Co3Al3Si in R-3m, no. 166 by HSE06 → density of states within about 0.4 eV of the Fermi level 0.254 states/eV per atom, spin polarisation near the Fermi level 22.51 %, largest spin moment on one atom 0.649 μB
rock-salt niobium(IV) carbide by PBEsol+SOC → density of states within about 0.4 eV of the Fermi level 0.365 states/eV per atom
Sr2Ag3In6 in P-62m, no. 189, (10-10) surface plane, 14.6 Å thick layer by HSE06 → calculated band gap 0.0 eV
Na2MnTeO6 in R3, Se substituting for O (3-fold site), 1 in 24 by DD-r2SCANH → calculated widest gap near the Fermi level 3.327 eV, calculated gap between filled and empty levels 3.327 eV, net spin moment of the cell 12 μB, largest spin moment on one atom 2.917 μB
SrPt2In2 in P2_1/m, no. 11 by SOGGA11 (remark: doubtful: it includes the strain energy of another functional's geometry) → formation energy -0.7 eV/atom
Tl2Cu2HfS4 in C2/m, (010) surface, 3.7 Å film by HSE06 → electron affinity 4.1 eV
HfIr5Al4 in P4/mmm, no. 123, (110) surface plane, 4.2 Å thick layer by r²SCAN → work function 4.8 eV
InGa4AlSb6 in Cm, no. 8, (010) surface plane, 6.5 Å thick layer by MS0 → electron affinity 4.4 eV
InAlAsSb in Pmn2_1, no. 31 by HSE06 → calculated widest gap near the Fermi level 1.047 eV, calculated gap between filled and empty levels 1.047 eV
V2AlN in P6_3/mmc, no. 194, (11-20) surface plane, 4.3 Å thick layer by HSEsol → density of states within about 0.2 eV of the Fermi level 0.163 states/eV per atom
NbPd2 in I4/mmm, no. 139, (110) surface plane, 11.8 Å thick layer by r²SCAN → work function 4.7 eV
PbHg3Se4 in I-42m, no. 121 by PBEsol (remark: doubtful) → mean electronic relative permittivity 10.77, long-wavelength refractive index (mean over directions) 3.282
wolframite-type scandium orthotantalate, substitutional iridium on the tantalum site (Ir_Ta), Ir doping level: 25% by r²SCAN (remark: doubtful: two programs disagree under PBEsol) → largest spin moment on one atom 0.927 μB
La5Ta2O12 in C2/m, no. 12 by r²SCAN → density 6.998 g/cm³, mean distance to the nearest neighbour 2.204 Å, lattice constant a 13.00 Å, lattice constant b 6.098 Å, lattice constant c 7.827 Å, β of the conventional cell 107.3 °
CaLaPt4Sn2 in P-6m2, no. 187 by v2-sregTM → density of states within about 0.4 eV of the Fermi level 0.499 states/eV per atom
lutetium orthoaluminate in Imma, no. 74, substitutional silicon on the aluminum site (Si_Al), 1 out of 8 by BEEF-vdW (remark: doubtful: it includes the strain energy of another functional's geometry) → substitution energy 4.3 eV